DFT results

r2SCAN meta-GGA run on RbAu(SO4)2 [P-1] finished: Rb 4p electron count per atom (filled states) = 6.0, centroid of the occupied Rb 4p PDOS (E_VBM = 0) = -8.04 eV, Au 5d electron count per atom (filled states) = 8.9, centroid of the occupied Au 5d PDOS (E_VBM = 0) = -3.48 eV, S 3p electron count per atom (filled states) = 1.3, centroid of the occupied S 3p PDOS (E_VBM = 0) = -6.17 eV
r2SCAN meta-GGA run on AlGaNb₄ [#124] finished: Nb 4d electron count per atom (filled states) = 4.2, occupied Nb 4d band center relative to the Fermi level = -1.88 eV, Ga 4s electron count per atom (filled states) = 1.0, occupied Ga 4s band center relative to the Fermi level = -7.19 eV, Ga 4p electron count per atom (filled states) = 2.3, occupied Ga 4p band center relative to the Fermi level = -2.92 eV
r2SCAN meta-GGA run on GaHfAu₂ [#139] finished: Ga 4p electron count per atom (filled states) = 2.6, occupied Ga 4p band center relative to the Fermi level = -3.82 eV
r2SCAN+U run on Ga₂FeGeO₆ [#15] finished: Ge 4s electron count per atom (filled states) = 0.6, centroid of the occupied Ge 4s PDOS (E_VBM = 0) = -9.69 eV, Ge 4p electron count per atom (filled states) = 0.9, centroid of the occupied Ge 4p PDOS (E_VBM = 0) = -6.68 eV, O 2p electron count per atom (filled states) = 5.0, centroid of the occupied O 2p PDOS (E_VBM = 0) = -4.70 eV
r2SCAN+rVV10 run on Sc₂SbTe [#160] finished: Te 5s electron count per atom (filled states) = 1.7, occupied Te 5s band center relative to the Fermi level = -12.29 eV, Te 5p electron count per atom (filled states) = 4.7, occupied Te 5p band center relative to the Fermi level = -3.93 eV
r2SCAN meta-GGA run on Ga₄Au₂Na [#62] finished: Au 5d electron count per atom (filled states) = 9.5, occupied Au 5d band center relative to the Fermi level = -5.36 eV, Ga 4s electron count per atom (filled states) = 1.2, occupied Ga 4s band center relative to the Fermi level = -6.39 eV, Ga 4p electron count per atom (filled states) = 2.2, occupied Ga 4p band center relative to the Fermi level = -3.79 eV
r2SCAN meta-GGA run on Pd₃NiHf₃As₄ [#6] finished: Hf 5d electron count per atom (filled states) = 3.0, occupied Hf 5d band center relative to the Fermi level = -3.35 eV, Ni 3d electron count per atom (filled states) = 8.9, occupied Ni 3d band center relative to the Fermi level = -2.20 eV, Pd 4d electron count per atom (filled states) = 9.2, occupied Pd 4d band center relative to the Fermi level = -3.98 eV
r2SCAN+rVV10 run on LaYScTe3 [P21/m] finished: Te 5s electron count per atom (filled states) = 1.7, occupied Te 5s band center relative to the Fermi level = -12.05 eV, Te 5p electron count per atom (filled states) = 4.5, occupied Te 5p band center relative to the Fermi level = -3.72 eV